DFT results

Formula, Space group, Case, Method, Remark, Ionization potential [eV], observed
MoSTe, P-3m1, "freestanding sheet, number of layers: 3", optB88-vdW, doubtful, 3.8, -
InGa2Al2Sb5, R3m, "(11-20) facet, 4.4 Å slab", r2SCAN0+D4, -, 5.8, -
InGaN2, Pmc21, "(010) facet, 17.7 Å slab", PBEsol+D3(BJ), -, 5.2, -
Cd3SeTe2, I-4m2, "(100) facet, 4.5 Å slab", AM05, -, 5.3, -
Cu2WS2Se2, P2, "freestanding sheet, number of layers: 2", DFT-LDA, -, 5.7, -
magnesium oxide, Fm-3m, "(110) facet, 9.0 Å slab", r2SCAN+rVV10, -, 4.9, MgO (Fm-3m): ionisation energy 9.1 eV (UPS)
Pb5SeTe4, R-3m, "(11-20) facet, 4.5 Å slab", HSEsol, -, 5.1, -
Sn3GeSe8, P2/m, "freestanding sheet, 1L nanosheet", revPBE+D3(BJ), -, 5.8, -
SnBiSbTe4, R3m, "freestanding sheet, 1L nanosheet", SCAN, -, 5.1, -
Sb2Se2Te, R3m, "freestanding sheet, number of layers: 2", HSE06 hybrid DFT, doubtful, 5.8, -
AuYS2, P3m1, "(11-20) facet, 4.4 Å slab", r2SCAN meta-GGA, doubtful, 5.0, -
Al4Te2SeS, -, "As substituting for S in a sheet, 1 in 4", PBE+rVV10L, doubtful, 5.1, -
tin disulfide, -, "neutral vacancy on the Sn sublattice in a sheet, supercell of 36 atoms", DFT (PBEsol), -, 6.2, -
K4SeTe, R-3m, "(11-20) surface, 11.1 Å film", HSE06@PBE, -, 4.3, -
pyrite-type osmium disulfide, -, "(001) facet, 11.2 Å slab", DFT (PBEsol), -, 5.0, -
Ge2N2O, Cc, "(010) surface, 10.8 Å film", HSE06@PBE, -, 7.5, -
hexagonal lanthanum oxysulfide, -, "(10-11) facet, 12.4 Å slab", DFT (PBEsol), -, 4.9, -
WMoSe3Te, Pmn21, "sheet, 1 layer", r2SCAN+rVV10, doubtful, 5.5, -
SrZn2As2, P-3m1, "(11-20) surface, 8.5 Å film", optB88-vdW, -, 4.0, -
In2Ga2PAs3, R3m, "(11-20) surface, 6.1 Å film", r2SCAN meta-GGA, -, 5.2, -
Sr2HfZrO6, I4/m, "(100) surface, 8.6 Å film", HSE06@PBE, -, 7.1, -
In3PAsSb, P3m1, "(11-20) facet, 4.3 Å slab", DFT (PBEsol), -, 5.1, -
SrZn2N2, P-3m1, "(11-20) facet, 5.4 Å slab", DFT-LDA, -, 3.7, -
TiGeO4, P-421m, "(001) surface, 11.8 Å film", DFT (PBE), -, 5.5, -